With DFT-r2SCAN, we obtain for MgIn2Ga3 (space group C2/c) a reflectance (λ = 450 nm) of 88 %, a reflectance (λ = 550 nm) of 87 %, a reflectance (λ = 633 nm) of 86 % and a reflectance (λ = 650 nm) of 86 %.